First-principles data

* amorphous In-Ga-Zn oxide (In:Ga:Zn = 2:2:1), In atom (neighbours O at 2.11, 2.13, 2.14, 2.17 and 2.30 Å; nearest metal Ga at 3.04 Å), defect-free, quenched sample 8: r²SCAN ΔSCF (remark: not checked against measurements; a learned potential made the glass) indium 3d core-level binding energy minus its mean value in the film without defects 0.50 eV